Simulation summary

Formula, Theory, Remark, Result
Dy₂O₃(110) (Ia3̄) covered by RuSb₂(110) (Pnnm), r2SCAN+rVV10, -, interfacial work of separation 0.95 J/m^2; shortest interfacial contact distance 2.08 Å; interface dipole Δ 1.39 eV
NiFe₂O₄(100) (Imma) [spinel (110)] covered by AlInP₂(112) (P4̄m2) [zincblende (110)], r2SCAN+rVV10, -, interfacial work of separation 1.78 J/m^2; shortest interfacial contact distance 1.77 Å; interface dipole Δ -0.40 eV
Cu₂CdSnTe₄(001) (I4̄2m) covered by Na₂S(110) (Fm3̄m), r2SCAN+rVV10, -, interfacial work of separation 0.47 J/m^2; shortest interfacial contact distance 2.22 Å; interface dipole Δ -0.88 eV
LiO(101̄2) (P6₃/mmc) covered by InTe(100) (Fm3̄m), r2SCAN+rVV10, this method failed a lab check: work of separation, interfacial work of separation 0.68 J/m^2